First-principles data

1. bismuth chromium iodide BiCrI₆ (C2): MGGAC CBM effective mass 1.64 m_0
2. scandium gallium niobium oxide ScGaNb₂O₈ (P1̄), +3% biaxial strain parallel to (010): r²SCAN (remark: doubtful) CBM effective mass 2.43 m_0
3. CdPb₅S₂Se₄ (P1), constrained to the CdHg₅S₂Se₄ lattice: LDA (remark: doubtful) CBM effective mass 0.33 m_0
4. Sn2H2Cl4 (P21/c): GLLB-SC (remark: doubtful) CBM effective mass 1.82 m_0